Simulation summary

SrSi2 (space group P4332), (001) surface, 9.7 Å film
functional: WC
work function: 3.55 eV

Ta$_2$NbC$_3$(10$\bar{1}$0) surface (space group #164), thickness t = 8.2 Å
functional: PBE
density of states within about 0.2 eV of the Fermi level: 0.374 states/eV per atom

Sr2OS (space group R-3m), (11-20) surface, 7.8 Å film
functional: PBE
calculated band gap: 2.27 eV

ZrTiSi4 (space group Pmmn), (010) surface, 7.2 Å film
functional: PBE+rVV10L
remark: doubtful: it includes the strain energy of another functional's geometry
surface energy: 1.77 J/m²